DFT results

1. ScPtGa (P-6m2): PET-MAD-S 1.6 (machine-learned potential) (remark: without LO-TO splitting) highest optical phonon frequency at Γ 227 cm-1
2. MgCa3O4 (Cmmm): DFT (LDA) atomic volume 12.2 A^3/atom